Calculated properties

C₆H₈KNO₄ [C2/c, no. 15]
functional: r2SCAN+rVV10
K 3p electron count per atom (filled states): 6.0
occupied K 3p band center relative to the valence band maximum: -11.67 eV
C 2p electron count per atom (filled states): 2.8
occupied C 2p band center relative to the valence band maximum: -4.83 eV
O 2p electron count per atom (filled states): 4.5
occupied O 2p band center relative to the valence band maximum: -3.46 eV

Zr₃RhAu₂Zn₃ [P6̄2m, no. 189]
functional: r²SCAN
Zn 3d electron count per atom (filled states): 9.9
Zn 3d-band center vs. EF (occupied states): -7.28 eV

Rb2CaV3F12 [R-3m]
functional: r2SCAN+U
ΔEf: -3.3 eV atom⁻¹

BaPt₂As₂ [C2/m, no. 12]
functional: r²SCAN
DOS(EF): 0.061 per eV per atom